Computed values

When HgZn2CdSSe3 (Cm, No. 8) (-1.5% biaxial strain in the (001) plane) is calculated with PET-OMat-S (machine-learned potential) (remark: without LO-TO splitting), the highest zone-center phonon frequency is 261 cm-1.
When GaScIn2N4 (Cm) (-1% biaxial strain in the (100) plane) is calculated with MACE-MPA-0 (machine-learned potential) (remark: without LO-TO splitting), the highest zone-center phonon frequency is 560 cm-1.
When NiAs-type niobium monosulfide (+2% uniaxial strain along [1-100], other dimensions held) is calculated with MACE-MPA-0 (machine-learned potential) (remark: without LO-TO splitting), the highest zone-center phonon frequency is 362 cm-1.
We ran r2SCAN meta-GGA on CoPS (Pmn21) (-2% uniaxial strain along [100]) (remark: without LO-TO splitting) and found that its highest zone-center phonon frequency is 472 cm-1.
We ran DFT (PBEsol) on Pb6SSe3Te2 (Pmm2, No. 25) (remark: without LO-TO splitting) and found that its highest zone-center phonon frequency is 184 cm-1.
We ran r2SCAN meta-GGA on Ga3B2Bi5 (I-4m2, No. 119) (remark: without LO-TO splitting) and found that its highest zone-center phonon frequency is 466 cm-1.
We ran DFT (PBEsol) on Co2MnAl (P4/mmm, No. 123) (remark: without LO-TO splitting) and found that its highest zone-center phonon frequency is 381 cm-1.
We ran PBE0+SOC on NbIrSi (F-43m, No. 216) (on the lattice of NbIrGe) (remark: without LO-TO splitting) and found that its highest zone-center phonon frequency is 279 cm-1.
We ran r2SCAN meta-GGA on CsAgO2 (C2/c, No. 15) (on the lattice of RbAgO2) (remark: without LO-TO splitting) and found that its highest zone-center phonon frequency is 612 cm-1.
We ran PET-MAD-S 1.6 (machine-learned potential) on GaAuBi2 (R3m, No. 160) (at 3 GPa) (remark: without LO-TO splitting) and found that its highest zone-center phonon frequency is 192 cm-1.
We ran HSE06 hybrid DFT on FrRb2Ag3P2 (R-3m) (remark: without LO-TO splitting) and found that its highest zone-center phonon frequency is 301 cm-1.
When PbSnSSe (C2/m) is calculated with SevenNet-0 (machine-learned potential) (remark: without LO-TO splitting), the highest zone-center phonon frequency is 191 cm-1.